r²SCAN+U gives BaCr(PO4)2 (C2/m) an average Bader volume per Ba atom of 24.7 Å3, an average Bader volume per Cr atom of 6.7 Å3, an average Bader volume per P atom of 2.8 Å3 and an average Bader volume per O atom of 15.0 Å3.